Computed values

cesium palladium fluoride (Cs2PdF6) (space group P-3m1, trigonal); DFT-r2SCAN; D_calc 4.844 g cm⁻³; mean NN distance 2.191 angstrom; lattice constant a 6.193 angstrom; c 5.019 angstrom; mean distance between the cesium site and the 12 closest atoms 3.161 angstrom
barium strontium zirconium oxide (BaSrZr2O6) (space group Imm2, orthorhombic); DFT-r2SCAN; D_calc 5.803 g cm⁻³; mean NN distance 2.203 angstrom; lattice constant a 5.890 angstrom; cell length b 8.287 angstrom; c 5.902 angstrom; mean distance between the strontium site and the 5 closest atoms 2.657 angstrom